{"formula": "monoclinic intermetallic Pt₂Pd₂Ni₅(1 0 0) surface", "sg": "C2/m", "case": "5.2-Å-thick slab", "xc": "r²SCAN", "total magnetic moment per atom [μB per atom]": 0.66}
{"formula": "trigonal silver manganese titanium selenide (Ag₂Mn₂TiSe₆)", "sg": "P3̄1m", "xc": "r2SCAN+rVV10", "total magnetic moment per atom [μB per atom]": 0.73}
{"formula": "tetragonal nickel tantalum oxide (NiTaO₄)", "sg": "I4₁md", "case": "(1 1 0)-oriented surface, 9.3-Å-thick slab", "xc": "PBEsol+U", "total magnetic moment per atom [μB per atom]": 0.17}
{"formula": "tetragonal intermetallic Co₃Pt₄Ni(1 0 0) surface", "sg": "I4/mmm", "case": "9.4-Å-thick slab", "xc": "EV93", "total magnetic moment per atom [μB per atom]": 1.06}
{"formula": "tetragonal iron hafnium fluoride (Fe₂HfF₈)", "sg": "I4̄2m", "case": "(1 1 0)-oriented surface, 7.0-Å-thick slab", "xc": "HSE", "total magnetic moment per atom [μB per atom]": 0.73}
{"formula": "trigonal magnesium nickel oxide (Mg₂NiO₃)", "sg": "P3̄m1", "xc": "GGA-PBEsol", "total magnetic moment per atom [μB per atom]": 0.33}
{"formula": "CoNi4Cu5", "sg": "C2/m", "xc": "GGA-PBEsol", "total magnetic moment per atom [μB per atom]": 0.32}
{"formula": "rhombohedral intermetallic Co₂AgCu(112̄0) surface", "sg": "R3m", "case": "3.9-Å-thick slab", "xc": "HSE", "remark": "doubtful: the run may have ended in a false, metastable or unconverged electronic or spin state", "total magnetic moment per atom [μB per atom]": 1.04}
{"formula": "rhombohedral lanthanum chromium arsenide (LaCrAs₂)", "sg": "R3̄m", "case": "(112̄0)-oriented surface, 4.0-Å-thick slab", "xc": "GAM", "total magnetic moment per atom [μB per atom]": 0.75}
{"formula": "rhombohedral NdOF", "sg": "R-3m", "xc": "r2SCAN+SOC", "total magnetic moment per atom [μB per atom]": 1.00}
{"formula": "tetragonal intermetallic FeCo₅Zn₂", "sg": "I4/mmm", "xc": "GGA-PBEsol", "total magnetic moment per atom [μB per atom]": 1.16}
{"formula": "CoTeO3", "sg": "Pnma", "case": "(001) surface, 5.3 Å film", "xc": "r²SCAN", "remark": "not the ground state", "total magnetic moment per atom [μB per atom]": 0.60}
{"formula": "intermetallic FePt₂Ni", "case": "(100)-oriented slab, approx. thickness 9 Å, Mn instead of the outermost Fe", "xc": "HSE", "total magnetic moment per atom [μB per atom]": 1.37}
{"formula": "tetragonal intermetallic Co₄Ni(1 1 0) surface", "sg": "I4/m", "case": "7.7-Å-thick slab", "xc": "GGA-PBEsol", "total magnetic moment per atom [μB per atom]": 1.51}
{"formula": "hexagonal intermetallic FeCo₄Pt(101̄0) surface", "sg": "P6/mmm", "case": "6.9-Å-thick slab", "xc": "HSE", "total magnetic moment per atom [μB per atom]": 1.91}
{"formula": "rhombohedral iron oxide (Fe₂O₃)", "sg": "R3̄c", "measured": "saturation moment per atom 0.002 μB (α (hematite), in a saturating field, along perpendicular to [111], weak ferromagnetic moment of canted antiferromagnet)", "xc": "LDA", "total magnetic moment per atom [μB per atom]": 0.40}